rhombohedral CsNdO2 (R-3m) | SevenNet-0+D3(BJ) (machine-learned potential) | lowest ω_opt(Γ) (< 0 if imaginary): 51.79 cm⁻¹
tetragonal CaMgZn2Al (I-4m2), -1.5% biaxial strain in the (001) plane | SOGGA | lowest ω_opt(Γ) (< 0 if imaginary): 108.1 cm⁻¹
RbBaSrO6Br (R3m) | PBEsol | lowest ω_opt(Γ) (< 0 if imaginary): 85.00 cm⁻¹
tetragonal Pd2Cu (I4/mmm), on the lattice of Au2Cu | PBEsol | lowest ω_opt(Γ) (< 0 if imaginary): 104.9 cm⁻¹ | ρ_ph(300 K) in the ab plane: 10.08 μΩ-cm | e-ph resistivity at 300 K (I ∥ c): 11.45 μΩ-cm | e-ph coupling constant: 0.260 | electron MFP at 300 K: 11.83 nm
orthorhombic InS (Pnnm), +1% biaxial strain in the (100) plane | PBEsol | lowest ω_opt(Γ) (< 0 if imaginary): 41.44 cm⁻¹ | relative permittivity ε_r (electronic contribution, averaged over directions): 10.84 | zero-frequency electronic refractive index (directional average): 3.293
trigonal InGaTe (P3m1), +1% uniaxial strain along [0001] | PET-OMAD-S (machine-learned potential) | lowest ω_opt(Γ) (< 0 if imaginary): 71.49 cm⁻¹
orthorhombic Al5PBi2Sb2 (Imm2) | PET-OMat-S (machine-learned potential) | lowest ω_opt(Γ) (< 0 if imaginary): 39.94 cm⁻¹
tetragonal CuInSiS4 (I-4), +1% biaxial strain in the (001) plane, other dimensions held | r²SCAN+D4 | lowest ω_opt(Γ) (< 0 if imaginary): 84.47 cm⁻¹ | relative permittivity ε_r (electronic contribution, averaged over directions): 6.220 | zero-frequency electronic refractive index (directional average): 2.494
cubic FeMo2Mn (F-43m) | r²SCAN | lowest ω_opt(Γ) (< 0 if imaginary): 199.3 cm⁻¹
rhombohedral Zn7S4Te3 (R3m) | Stillinger-Weber (force field) | lowest ω_opt(Γ) (< 0 if imaginary): 31.59 cm⁻¹
rhombohedral CdZn5Te6 (R3m) | PBEsol | lowest ω_opt(Γ) (< 0 if imaginary): 23.01 cm⁻¹
orthorhombic BN (Fmm2), +1.8% shear strain between [001] and [010] | LDA | lowest ω_opt(Γ) (< 0 if imaginary): 730.4 cm⁻¹
tetragonal Ti2SiPTe2 (P-4m2), on the lattice of Hf2SiPTe2 | rVV10 | lowest ω_opt(Γ) (< 0 if imaginary): 58.64 cm⁻¹
In3Al4P7 (R3m), +3.6% uniaxial strain along [1-100], other dimensions held | r²SCAN | lowest ω_opt(Γ) (< 0 if imaginary): 39.42 cm⁻¹
rhombohedral SrAl2Zn2Ga2 (R-3m) | PET-OMat-S (machine-learned potential) | lowest ω_opt(Γ) (< 0 if imaginary): 60.16 cm⁻¹
AlB2-type ZrB2, +1% biaxial strain in the (10-10) plane | r²SCAN | lowest ω_opt(Γ) (< 0 if imaginary): 436.8 cm⁻¹